{"formula": "cubic ZnTe", "sg": "No. 216", "case": "antimony incorporated on the tellurium sublattice (SbTe), 1E20 defects/cc, defect charge -1, free-carrier scattering off", "xc": "PBEsol (partly with r2SCAN force constants) + T-matrix and Boltzmann transport", "remark": "the same calculation in r2SCAN missed its lab check on dopants that give free carriers; the defect's scattering is probably a little low; the change in the bonds probably reaches beyond the atoms calculated", "reduction in lattice thermal conductivity at 300 K [%]": 5.8, "defect contribution to the thermal resistivity at 300 K [m K/kW]": 2.8}